Computed values

CsKH2Br4 (I422) by HSE06 hybrid DFT -> calculated E_g^dir 5.474 eV
tetragonal Ba2AgCuTe2F2 (P-4m2, tetragonal), at 2 GPa by DFT-LDA -> calculated E_g^dir 1.140 eV